Calculated properties

Calculations on Ho₄Ir₇Ge₆ in Im-3m, #229 with r2SCAN yield an E_p,mid/E_p,max of the three principal plasma energies of 1, an integrated solar absorptance A_sol of an optically flat surface of 54 %, a visible light transmittance of a film 10 nm thick of 18 %, a −ε_1/ε_2 at 300 nm of 0.00, an optical reflectance for 300 nm light of 46 % and a difference in %R between polarizations (λ = 300 nm) of 0 points. Calculations on Sc₂TiCo₅B₂ in P4/mbm, #127 with r2SCAN+rVV10 yield an E_p,mid/E_p,max of the three principal plasma energies of 0.29, an integrated solar absorptance A_sol of an optically flat surface of 47 %, a visible light transmittance of a film 10 nm thick of 21 %, a −ε_1/ε_2 at 633 nm of 0.00, an optical reflectance for 633 nm light of 50 % and a difference in %R between polarizations (λ = 633 nm) of 2 points. With r2SCAN, we obtain for LaCr₂Si₂C in P4/mmm, #123 an E_p,mid/E_p,max of the three principal plasma energies of 1, an integrated solar absorptance A_sol of an optically flat surface of 48 %, a visible light transmittance of a film 200 nm thick of 0.00 %, a −ε_1/ε_2 at 555 nm of 0.00, an optical reflectance for 555 nm light of 48 % and a difference in %R between polarizations (λ = 555 nm) of 2 points. Calculations on LiNiZn3 in Cmcm with r2SCAN yield an E_p,mid/E_p,max of the three principal plasma energies of 0.95, an integrated solar absorptance A_sol of an optically flat surface of 28 %, a visible light transmittance of a film 200 nm thick of 0.00 %, a −ε_1/ε_2 at 555 nm of 0.22, an optical reflectance for 555 nm light of 52 % and a difference in %R between polarizations (λ = 555 nm) of 6 points. Calculations on Pd₂In in Pnma, #62 with r2SCAN yield an E_p,mid/E_p,max of the three principal plasma energies of 0.84, an integrated solar absorptance A_sol of an optically flat surface of 34 %, a visible light transmittance of a film 10 nm thick of 33 %, a −ε_1/ε_2 at 633 nm of 0.66, an optical reflectance for 633 nm light of 64 % and a difference in %R between polarizations (λ = 633 nm) of 5 points. With r2SCAN, we obtain for beta-Sn an E_p,mid/E_p,max of the three principal plasma energies of 1, an integrated solar absorptance A_sol of an optically flat surface of 17 %, a visible light transmittance of a film 200 nm thick of 0.00 %, a −ε_1/ε_2 at 555 nm of 1.76, an optical reflectance for 555 nm light of 85 % and a difference in %R between polarizations (λ = 555 nm) of 7 points. With r2SCAN, we obtain for Ca₃Ni₃Al in Cmcm, #63 an E_p,mid/E_p,max of the three principal plasma energies of 0.72, an integrated solar absorptance A_sol of an optically flat surface of 40 %, a visible light transmittance of a film 10 nm thick of 33 %, a −ε_1/ε_2 at 633 nm of 0.33, an optical reflectance for 633 nm light of 55 % and a difference in %R between polarizations (λ = 633 nm) of 11 points. With r2SCAN, we obtain for MnCuSb2 in P-3m1 an E_p,mid/E_p,max of the three principal plasma energies of 1, an integrated solar absorptance A_sol of an optically flat surface of 33 %, a visible light transmittance of a film 10 nm thick of 19 %, a −ε_1/ε_2 at 633 nm of 0.51, an optical reflectance for 633 nm light of 69 % and a difference in %R between polarizations (λ = 633 nm) of 6 points. Calculations on IrCu₃ in Pm-3m, #221 with r2SCAN yield an E_p,mid/E_p,max of the three principal plasma energies of 1, an integrated solar absorptance A_sol of an optically flat surface of 31 %, a visible light transmittance of a film 10 nm thick of 25 %, a −ε_1/ε_2 at 633 nm of 0.62, an optical reflectance for 633 nm light of 67 % and a difference in %R between polarizations (λ = 633 nm) of 0 points. Calculations on TiTa₂Mo in Immm, #71 with r2SCAN+rVV10 yield an E_p,mid/E_p,max of the three principal plasma energies of 0.80, an integrated solar absorptance A_sol of an optically flat surface of 36 %, a visible light transmittance of a film 10 nm thick of 26 %, a −ε_1/ε_2 at 633 nm of 0.27, an optical reflectance for 633 nm light of 58 % and a difference in %R between polarizations (λ = 633 nm) of 6 points. Calculations on Ti4SiN3 in P63/mmc with r2SCAN yield an E_p,mid/E_p,max of the three principal plasma energies of 1, an integrated solar absorptance A_sol of an optically flat surface of 35 %, a visible light transmittance of a film 10 nm thick of 23 %, a −ε_1/ε_2 at 633 nm of 0.469, an optical reflectance for 633 nm light of 68 % and a difference in %R between polarizations (λ = 633 nm) of 12 points. Calculations on Dy₂Cr₂C₃ in C2/m, #12 with r2SCAN yield an E_p,mid/E_p,max of the three principal plasma energies of 0.57, an integrated solar absorptance A_sol of an optically flat surface of 53 %, a visible light transmittance of a film 200 nm thick of 0.00 %, a −ε_1/ε_2 at 555 nm of 0.00, an optical reflectance for 555 nm light of 40 % and a difference in %R between polarizations (λ = 555 nm) of 8 points. With r2SCAN, we obtain for Heusler Co₂HfSn in Fm-3m, #225 an E_p,mid/E_p,max of the three principal plasma energies of 1, an integrated solar absorptance A_sol of an optically flat surface of 55 %, a visible light transmittance of a film 200 nm thick of 0.00 %, a −ε_1/ε_2 at 555 nm of 0.00, an optical reflectance for 555 nm light of 52 % and a difference in %R between polarizations (λ = 555 nm) of 0 points. Calculations on Ta4CN3 in Pm-3m with r2SCAN yield an E_p,mid/E_p,max of the three principal plasma energies of 1, an integrated solar absorptance A_sol of an optically flat surface of 11 %, a visible light transmittance of a film 10 nm thick of 31 %, a −ε_1/ε_2 at 633 nm of 2.77, an optical reflectance for 633 nm light of 88 % and a difference in %R between polarizations (λ = 633 nm) of 0 points. Calculations on ErAu₂In in Fm-3m, #225 with r2SCAN yield an E_p,mid/E_p,max of the three principal plasma energies of 1, an integrated solar absorptance A_sol of an optically flat surface of 26 %, a visible light transmittance of a film 10 nm thick of 36 %, a −ε_1/ε_2 at 350 nm of 0.00, an optical reflectance for 350 nm light of 32 % and a difference in %R between polarizations (λ = 350 nm) of 0 points. With r2SCAN, we obtain for CsAu3Ga2 in Pnma an E_p,mid/E_p,max of the three principal plasma energies of 0.69, an integrated solar absorptance A_sol of an optically flat surface of 42 %, a visible light transmittance of a film 10 nm thick of 28 %, a −ε_1/ε_2 at 633 nm of 0.13, an optical reflectance for 633 nm light of 56 % and a difference in %R between polarizations (λ = 633 nm) of 19 points. With r2SCAN, we obtain for BaB6 in Pm-3m (remark: only rough, in a semimetal) an E_p,mid/E_p,max of the three principal plasma energies of 1. With r2SCAN, we obtain for Pt₂Bi₃Sb in P2₁, #4 an E_p,mid/E_p,max of the three principal plasma energies of 0.94, an integrated solar absorptance A_sol of an optically flat surface of 38 %, a −ε_1/ε_2 at 1550 nm of 0.00, an optical reflectance for 1550 nm light of 59 % and a difference in %R between polarizations (λ = 1550 nm) of 1 points. With r2SCAN+rVV10, we obtain for Ta₈Ir in I4/mmm, #139 an E_p,mid/E_p,max of the three principal plasma energies of 0.67, an integrated solar absorptance A_sol of an optically flat surface of 35 %, a visible light transmittance of a film 10 nm thick of 20 %, a −ε_1/ε_2 at 633 nm of 0.24, an optical reflectance for 633 nm light of 62 % and a difference in %R between polarizations (λ = 633 nm) of 2 points. Calculations on YPdGa in Pnma, #62 with r2SCAN yield an E_p,mid/E_p,max of the three principal plasma energies of 0.99, an integrated solar absorptance A_sol of an optically flat surface of 40 %, a visible light transmittance of a film 10 nm thick of 37 %, a −ε_1/ε_2 at 633 nm of 0.48, an optical reflectance for 633 nm light of 60 % and a difference in %R between polarizations (λ = 633 nm) of 6 points. Calculations on TaGa2 in Cmcm with r2SCAN yield an E_p,mid/E_p,max of the three principal plasma energies of 0.82, an integrated solar absorptance A_sol of an optically flat surface of 47 %, a visible light transmittance of a film 10 nm thick of 23 %, a −ε_1/ε_2 at 633 nm of 0.00, an optical reflectance for 633 nm light of 47 % and a difference in %R between polarizations (λ = 633 nm) of 16 points. Calculations on SrIr₃Ga₂ in P6/mmm, #191 with r2SCAN yield an E_p,mid/E_p,max of the three principal plasma energies of 0.49, an integrated solar absorptance A_sol of an optically flat surface of 32 %, a visible light transmittance of a film 10 nm thick of 35 %, a −ε_1/ε_2 at 633 nm of 1.10, an optical reflectance for 633 nm light of 72 % and a difference in %R between polarizations (λ = 633 nm) of 12 points. Calculations on PrMo₂Si₂C in P4/mmm, #123 with r2SCAN+rVV10 yield an E_p,mid/E_p,max of the three principal plasma energies of 1, an integrated solar absorptance A_sol of an optically flat surface of 45 %, a visible light transmittance of a film 10 nm thick of 25 %, a −ε_1/ε_2 at 633 nm of 0.00, an optical reflectance for 633 nm light of 55 % and a difference in %R between polarizations (λ = 633 nm) of 5 points. With r2SCAN, we obtain for Pd₁₃B₂ in P-1, #2 an E_p,mid/E_p,max of the three principal plasma energies of 0.97, an integrated solar absorptance A_sol of an optically flat surface of 33 %, a visible light transmittance of a film 10 nm thick of 27 %, a −ε_1/ε_2 at 633 nm of 0.50, an optical reflectance for 633 nm light of 63 % and a difference in %R between polarizations (λ = 633 nm) of 4 points. Calculations on Ta₃SiC in Cmcm, #63 with r2SCAN yield an E_p,mid/E_p,max of the three principal plasma energies of 0.71, an integrated solar absorptance A_sol of an optically flat surface of 43 %, a visible light transmittance of a film 10 nm thick of 24 %, a −ε_1/ε_2 at 633 nm of 0.00, an optical reflectance for 633 nm light of 56 % and a difference in %R between polarizations (λ = 633 nm) of 6 points. With r2SCAN, we obtain for Ca2PrRh in Cmcm an E_p,mid/E_p,max of the three principal plasma energies of 0.98, an integrated solar absorptance A_sol of an optically flat surface of 43 %, a visible light transmittance of a film 10 nm thick of 31 %, a −ε_1/ε_2 at 633 nm of 0.11, an optical reflectance for 633 nm light of 55 % and a difference in %R between polarizations (λ = 633 nm) of 7 points. Calculations on Hg₃CdTe₄ in P-43m, #215 with r2SCAN+rVV10 (remark: only rough, in a semimetal) yield an E_p,mid/E_p,max of the three principal plasma energies of 1. Calculations on Y₄Ni₃Al₁₆ in P4/mmm, #123 with r2SCAN yield an E_p,mid/E_p,max of the three principal plasma energies of 1, an integrated solar absorptance A_sol of an optically flat surface of 42 %, a visible light transmittance of a film 10 nm thick of 16 %, a −ε_1/ε_2 at 633 nm of 0.00, an optical reflectance for 633 nm light of 55 % and a difference in %R between polarizations (λ = 633 nm) of 0 points. Calculations on Li₂Cu₃Ge in R-3m, #166 with r2SCAN yield an E_p,mid/E_p,max of the three principal plasma energies of 0.63, an integrated solar absorptance A_sol of an optically flat surface of 32 %, a visible light transmittance of a film 10 nm thick of 32 %, a −ε_1/ε_2 at 633 nm of 0.91, an optical reflectance for 633 nm light of 68 % and a difference in %R between polarizations (λ = 633 nm) of 10 points. With r2SCAN+rVV10, we obtain for Fe₂Zn in P-3m1, #164 an E_p,mid/E_p,max of the three principal plasma energies of 1, an integrated solar absorptance A_sol of an optically flat surface of 38 %, a visible light transmittance of a film 10 nm thick of 26 %, a −ε_1/ε_2 at 633 nm of 0.09, an optical reflectance for 633 nm light of 53 % and a difference in %R between polarizations (λ = 633 nm) of 2 points. With r2SCAN, we obtain for SrNiIn₄ in Cmcm, #63 an E_p,mid/E_p,max of the three principal plasma energies of 0.79, an integrated solar absorptance A_sol of an optically flat surface of 31 %, a visible light transmittance of a film 200 nm thick of 0.00 %, a −ε_1/ε_2 at 555 nm of 0.58, an optical reflectance for 555 nm light of 65 % and a difference in %R between polarizations (λ = 555 nm) of 6 points. Calculations on Ba₄Ir₃C₅ in C2/m, #12 with r2SCAN yield an E_p,mid/E_p,max of the three principal plasma energies of 0.68, an integrated solar absorptance A_sol of an optically flat surface of 62 %, a visible light transmittance of a film 200 nm thick of 0.00 %, a −ε_1/ε_2 at 555 nm of 0.00, an optical reflectance for 555 nm light of 34 % and a difference in %R between polarizations (λ = 555 nm) of 15 points.